Calculated properties

## non-crystalline In-Ga oxide of metal composition In:Ga = 3:1, In atom (bonded to 6 O; 3.98 Å from the defect) at an O vacancy (charge 0; the missing O was bonded to 3 In and 1 Ga; nearest metals Ga at 1.5 Å, In at 1.8 Å, In at 2.4 Å, In at 3.3 Å and Ga at 3.3 Å)
HSE06 on r²SCAN geometries results
remark: such values missed their lab check, which had only other elements; a learned potential made the glass
C_Q(¹¹⁵In): -136 MHz

## aqueous species C<sub>4</sub>H<sub>4</sub>O<sub>4</sub>, singlet, protonated at carboxyl O ×2; ligand, in any protonation state: maleate
B3LYP-D4/C-PCM with no outer waters results
max. harmonic vib. freq.: 3696 cm⁻¹

## Hf in place of one Pt atom 2.3 Å below the Pt(111) surface
rev-vdW-DF2 results
perpendicular height of hafnium measured from the outermost atoms of the clean surface: -2.16 Å
Hf offset from the lattice site: 0.15 Å
distance from the hafnium atom to its nearest platinum neighbor: 2.75 Å
net charge on hafnium (Bader partitioning): 1.83 e
largest shift in a host atom's position: 0.07 Å

## adsorbed cyclo-CCH(O)CH<sub>2</sub>CH<sub>2</sub>CCHCH<sub>2</sub>CH<sub>2</sub> on the (211) surface of rhodium
rev-vdW-DF2 results
remark: this method missed its lab check
energy of formation from H<sub>2</sub>O(g), CH<sub>4</sub>(g) and H<sub>2</sub>(g): 6.85 eV

## Y<sub>3</sub>Al<sub>5</sub>O<sub>12</sub> garnet, Si<sub>O</sub> defect
r²SCAN with HSE06 band edges results
remark: an unsure finite-size correction; the host's gap may be too narrow
transition level (+6/+4) above E<sub>v</sub>: 2.17 eV
transition level (+6/+4) below E<sub>c</sub>: 4.08 eV
transition level (+4/+2) above E<sub>v</sub>: 3.81 eV
transition level (+4/+2) below E<sub>c</sub>: 2.45 eV

## monoclinic ZrO<sub>2</sub>, space group P21/c, with Ga on 6.25% and Nb on 6.25% of cation sites, zero stress, one Zr<sub>28</sub>Ga<sub>2</sub>Nb<sub>2</sub>O<sub>64</sub> special quasirandom structure (SQS)
r²SCAN+rVV10 results
mean atomic charge of Ga from Bader analysis: 2.02 e
mean atomic charge of Zr from Bader analysis: 2.68 e
mean atomic charge of Nb from Bader analysis: 2.88 e
mean atomic charge of O from Bader analysis: -1.33 e

## amorphous HfO2 with 6.7 OH per nm², reaction O-H* + MoCl5 → O-MoCl4* + HCl at a full inhibitor layer of (dimethylamino)trimethylsilane (bound by SiMe3(NMe2) + H* → SiC3H9* + C2H7N; 2.5 per nm²), less one molecule per cell,, 1.19 nm² cell, gas at 10 Pa
transition-state theory on rev-vdW-DF2//r²SCAN+rVV10 results
remark: not checked against measurements; from a constrained structure, not a true saddle; one patch of a glass that a learned potential made; the true top may be higher; with estimated vibrations
Arrhenius activation energy referenced to the adsorbed state at 400 °C: 1.80 eV
log10(k/s⁻¹) from the adsorbed state at 400 °C: -0.3
log10 of the reaction probability at 400 °C: -6.2

## reaction TiI4* + Si* → TiI3* + SiI* on Si-terminated C54-TiSi2(111) precovered with 8.8 Si per nm², 1.36 nm² of surface per periodic cell
r²SCAN+rVV10//rev-vdW-DF2 results
remark: the same calculation in rev-vdW-DF2 missed its lab check on clean surfaces' barriers
E<sub>act</sub> vs. separately adsorbed reactants: 0.42 eV
E<sub>TS</sub>(covered) − E<sub>TS</sub>(clean), both relative to the gas phase: 1.21 eV

## (Ge)(O)(Si)Si dangling-bond center, with the DB on the central Si, near the SiO<sub>2</sub>/Si<sub>0.5</sub>Ge<sub>0.5</sub>(001) interface (Si<sub>0.5</sub>Ge<sub>0.5</sub> coherently strained to Si), 0.7 Å into the Si0.5Ge0.5 from interface 2, total charge 0, reaction: Si-H → bare Si + H in a nearby bond
RPBE + transition-state theory with a kT/h prefactor results
remark: one path at one site in one model; the same calculation in HSE06 missed its lab check
common logarithm of the forward rate coefficient in s⁻¹, with zero-point correction, at 125 °C: -19.7
common logarithm of the forward rate coefficient in s⁻¹, with zero-point correction, at 400 °C: -6.1
log10(k<sub>rev</sub>/s⁻¹) with zero-point energy correction at 125 °C: 4.9
log10(k<sub>rev</sub>/s⁻¹) with zero-point energy correction at 400 °C: 8.4

## amorphous SiO<sub>2</sub> with 1.4 × 10¹⁴ free OH groups/cm², etch step (*O)3Si(OH) + HF(g) + H2O(g) → (*O)2SiF(OH) + *OH + H2O(g) (HF breaking the Si-O back bond, with H2O as the proton's relay), initial d(Si-O) = 1.62, 1.63, 1.65, 1.66 Å at the reacting Si, 1.66 Å bond broken, cell area 1.45 nm²
HSE06-D3(BJ)//r²SCAN+rVV10 results
remark: not checked against measurements; a lower adsorbed state, with the proton already passed, may exist; one patch of a glass that a learned potential made; one site of one small amorphous model; the surface is metastable, as it has a lower form
co-adsorption energy of the two reactant molecules (negative if bound): -1.16 eV

## C<sub>2</sub>H<sub>2</sub>O<sub>2</sub>S²⁻(aq), singlet; ligand, in any protonation state: thioglycolate
ωB97M-V/SMD//B3LYP-D4 with no outer waters results
q<sub>IAO</sub>(most negative donor atom): -0.82 e

## anatase TiO<sub>2</sub> (001) (bulk I41/amd, free-standing slab, 6 cation layers), in-plane lattice constants optimized, areas taken before relaxation, unpassivated
HSE06 on r²SCAN+rVV10 geometries results
remark: not checked against measurements; these methods wrongly put other TiO2 phases below rutile
E − E<sub>bulk</sub>(rutile, P42/mnm): 165.6 meV per cation
excess energy of the underlying bulk polymorph over bulk rutile (P42/mnm): -91.7 meV per cation

## gas-phase dissociative ionization e⁻ + c-C4H2F4 → C4H2F3 (SMILES F[C]1C=CC1(F)F) + F⁺ + 2 e⁻, parent molecule: 3,3,4,4-tetrafluorocyclobutene
r²SCAN-D4//ωB97X-D3(BJ) results
thermodynamic energy threshold E<sub>thr</sub> at 0 K: 22.20 eV

## monoclinic ZrO<sub>2</sub> (P2<sub>1</sub>/c), F<sub>O</sub> defect, charge state 0, total spin 1/2, O site with CN = 3 (avg. O–Zr 2.09 Å), point group ≈ C1
r²SCAN on HSE06 geometries results
summed spin population Σρ(F): 0.01 electrons
summed spin population Σρ(O): 0.29 electrons
summed spin population Σρ(Zr): 0.70 electrons

## polar orthorhombic (Pca21) ZrO2 with Ge on 6.25% of the cation sites, (001) film at 0% biaxial strain, one quasi-random Zr30Ge2O64 cell, single domain, axis 1 the long one and 3 along the polarization as counted from fluorite
r²SCAN+rVV10 results
remark: not checked against measurements
piezoelectric stress coefficient e<sub>33</sub>: -1.88 C/m2
piezoelectric stress coefficient e<sub>31</sub>: -2.28 C/m2
piezoelectric stress coefficient e<sub>32</sub>: -2.18 C/m2
piezoelectric stress coefficient e<sub>15</sub>: -0.37 C/m2
piezoelectric stress coefficient e<sub>24</sub>: 0.94 C/m2

## polar dissociation of an isolated SiClI<sub>2</sub> molecule to SiClI⁺ and I⁻ by electron impact
B2GP-PLYP-D3(BJ)//ωB97X-D3(BJ) results
remark: not checked against measurements
thermodynamic energy threshold E<sub>thr</sub> at 0 K: 7.62 eV

## bond scission of adsorbed MoO(CH<sub>2</sub>CHCH<sub>2</sub>) that gives Mo(CH<sub>2</sub>CHCH<sub>2</sub>)* and O* on molybdenum (110)
RPBE//rev-vdW-DF2 results
remark: this method puts whole depositions too far uphill
reaction energy E<sub>rxn</sub>, non-interacting separate adsorbates: 0.20 eV

## amorphous InGaZnO_x (In/Ga/Zn molar ratio 1/3/2), O atom (bonded to 1 Ga and 3 Zn; 3.34 Å from the defect) at an O vacancy (charge 0; the missing O was bonded to 1 In, 1 Ga and 1 Zn; nearest metals Zn at 1.5 Å, Ga at 1.6 Å, In at 2.5 Å, Ga at 3.1 Å and Ga at 3.1 Å)
LAK on r²SCAN geometries results
remark: such values missed their lab check; a learned potential made the glass
¹⁷O quadrupole coupling C_Q (eQV_zz/h): -2.69 MHz

## amorphous Si<sub>28</sub>B<sub>24</sub>N<sub>54</sub>C<sub>8</sub>H<sub>10</sub> cell representing SiBCN with 8 at.% H, reaction Si-N + NH3 → Si-NH2 + H-N of one molecule with one Si-N bond, average of 3 typical bonds
rev-vdW-DF2 on r²SCAN+rVV10 geometries results
remark: the same calculation in r2SCAN+rVV10 missed its lab check on reaction energies; the glass is a bond-switching model; this glass's gap and easiest reactions may be those of defects; many such bonds gave no path; at some sites the attacked bond doesn't fully break; at some sites the search may have missed a lower form
energy change on reaction, starting from the free gas and the gas-free glass (negative when favoured): 2.61 eV

## sinoite (Si<sub>2</sub>N<sub>2</sub>O), C<sub>N</sub> defect, charge 0, spin 1/2, about C1 symmetry, nucleus: Si with 1 O at 1.63 Å, 2 N at 1.72 to 1.73 Å and 1 C at 1.80 Å, 1.8 Å from the atom with the most spin, mean of 2 alike
DFT-HSE06 results
remark: the isotropic part lacks core polarization
²⁹Si isotropic hyperfine coupling constant: 37.0 MHz
axial spin-dipolar term b of the ²⁹Si A-tensor (A∥ = a<sub>iso</sub> + 2b): -1.14 MHz

## unsupported (110) slab of rutile GeO<sub>2</sub> (space group P42/mnm) containing 4 cation layers, 2 by 1 cell, each surface having taken up 1 H<sub>2</sub>O for every 36 Å²
r²SCAN+rVV10 results
remark: not checked against measurements
average bond length in cation layer 1 from the surface (averaged over both surfaces): 1.883 Å
average bond length in cation layer 2 from the surface (averaged over both surfaces): 1.888 Å

## electron-impact cracking of Ge(GeH<sub>3</sub>)Cl<sub>3</sub> gas to GeCl<sub>3</sub>⁺ + GeH<sub>3</sub> + 2e⁻
ωB97M-V//ωB97X-D3(BJ) results
remark: not checked against measurements
thermodynamic energy threshold E<sub>thr</sub> at 0 K: 11.31 eV

## regular network Al-O bond near the interface of a-Al<sub>2</sub>O<sub>3</sub> with an a-HfO<sub>2</sub> overlayer, 0.3 Å into the amorphous Al2O3 from interface 2, total charge 0, reaction: among the atoms of Al-O + H2, a step that breaks H-H and forms Hf-H, Hf-H and O-H
DFT-r2SCAN results
remark: one path at one site in one model; not checked against measurements
ΔE<sub>rxn</sub>: 0.98 eV

## Sr3Ag2 (R-3)
DFT-r2SCAN results
unit-cell parameter a referred to hexagonal axes: 9.992 Å
hexagonal lattice constant c: 18.612 Å

## iPrOH adsorbed on bare monoclinic WO3(001), intact molecule, surface coverage 0.92 nm^-2
r²SCAN+rVV10 results
remark: distant slab atoms move, so it may depend on the cell's size
adsorption energy (negative if bound): -1.52 eV

## intermediate in the aqueous cleavage of the Si-C bond of Si(CH2SiH3)F2-CH2SiH3 (a cluster model of SiC or SiCO) by HF, 3 further explicit waters, etchant at 1 mol/L, associative path; at this point: adduct
ωB97M-V/SMD//B3LYP-D4 results
WBI(Si–C_leaving): 0.79
intrinsic atomic orbital partial charge on the central silicon atom: 1.78 e
IAO charge q(C) of the leaving atom: -1.10 e

## tetragonal (P42/nmc) HfO2 with Sr on 3.12% of the cation sites and compensating vacancies on 1.56% of the O sites, stress-free, one quasi-random Hf31SrO63 cell
r²SCAN+rVV10 results
remark: the tetragonal cell is distorted, and is tetragonal only on average; the atoms moved further after the cell was relaxed, which leaves some stress
density (ρ): 10.300 g/cc
effective infrared-active mode frequency: 249 cm⁻¹

## ScOsB2 (Pnma), r2SCAN structure, axes b < a < c
LAK results
average carrier speed at the Fermi level: 2.68 ×10⁵ m/s

## bare TiN(100) versus amorphous SiO2 with 4.1 OH per nm², initial uptake of dicarbonyl(methylcyclopentadienyl)(nitrosyl)molybdenum after the inhibitor acetylacetone (enol) (100 Pa; a layer with a one-molecule gap in each cell wherever it stays), precursor at 10 Pa
transition-state theory on optB88-vdW//r²SCAN+rVV10 (no better than guessing on published processes) results
remark: r2SCAN+rVV10 missed its lab check on sticking probabilities; first steps on ideal surfaces, not a film's selectivity; one patch of a glass that a learned potential made; the slab has a lower form; this approach missed its lab check on selectivity; uptake on TiN(100) is rough
decades of uptake selectivity, TiN(100) over SiO<sub>2</sub>, at 250 °C: 2.4
decades of uptake selectivity, TiN(100) over SiO<sub>2</sub>, at 350 °C: 1.8

## non-crystalline In-Ga oxide of metal composition In:Ga = 2:1, O atom (bonded to 3 In and 1 Ga; 3.13 Å from the defect) at interstitial H (charge +1; as a hydroxyl; nearest metals In at 2.6 Å, In at 2.6 Å, In at 2.9 Å, In at 3.2 Å and Ga at 3.4 Å)
DFT-r2SCAN results
remark: such values missed their lab check; a learned potential made the glass
¹⁷O quadrupole coupling C_Q (eQV_zz/h): 2.38 MHz
electric field gradient asymmetry parameter: 0.58

## β-Si<sub>3</sub>N<sub>4</sub>, Zn<sub>Si</sub> defect, charge -1, spin 1/2, about Cs symmetry, nucleus: Zn with 4 N at 1.91 to 1.99 Å, part of the defect, 1.99 Å from the atom with the most spin
PBEsol on HSE06 geometries results
remark: the isotropic part lacks core polarization
a<sub>iso</sub>(⁶⁷Zn): -10.2 MHz
axial component (A∥ − A<sub>iso</sub>)/2 of the ⁶⁷Zn hyperfine tensor: -2.72 MHz

## atomic H adsorbed on Ge(100)-(2×1), with one Cl on each dimer atom, coverage 0.78 per nm²
ωB97M-V//r²SCAN+rVV10 results
remark: not checked against measurements; distant slab atoms move, so it may depend on the cell's size; a bond of the surface opens
adsorption energy (negative if bound): -1.50 eV
adsorption energy relative to ½ H<sub>2</sub>: 0.86 eV